O₆VY₃ in R3̄
functional: r2SCAN+U
Weiss temperature: 1.4 K

Br₈Co₂RbSc in C2/m
functional: r2SCAN+U+rVV10
Weiss temperature: -4.1 K

V4AuC2Sb in P-6m2
functional: DFT (r2SCAN)
Weiss temperature: 90 K

FeO₁₂TiV₄ in C2
functional: r2SCAN+U
Weiss temperature: 4.3 K